Interstitial H in Ta2NbC3 [I4/mmm] was studied in DFT (r2SCAN), where its binding energy (BE) of one additional H atom equals -2.00 eV, its volume occupied by a single inserted H atom equals 3.3 Å^3 and its change in the cell's net magnetic moment due to a single hydrogen interstitial equals 0.00 μ_B.
Within DFT (r2SCAN), Ti2ON [I4_1/amd, tetragonal] is found to have a bulk modulus K of 242 GPa.
Within the Bethe-Salpeter equation (on r2SCAN's bands, from HSE06's gap), rock-salt SrO [Fm-3m, cubic] (gap: HSE06) is found to have an excitation energy of the lowest bright exciton (using the HSE06 band gap) of 4.38 eV.
In2Sn7Te10 [P4/mmm, tetragonal] was studied in r2SCAN+rVV10, where its net magnetization equals 0.00 μB per atom.